am-InGaZnO$_{4}$, interstitial H (charge 0; as H on metal; nearest metals Zn at 1.8 Å, Zn at 2.7 Å, Ga at 3.0 Å, Ga at 3.3 Å and Ga at 3.3 Å); r²SCAN (remark: not checked against measurements; a learned potential made the glass; this form is never the stable one in HSE06); second-moment width √M$_{2}$ of the full In, Ga and H ESR hyperfine envelope 19.9 mT; rms width of the whole ESR spectrum from In, Ga and H hyperfine coupling with the dominant nucleus omitted 1.5 mT; participation ratio P of the spin distribution (~170-atom cell, whole cell = 1) 0.025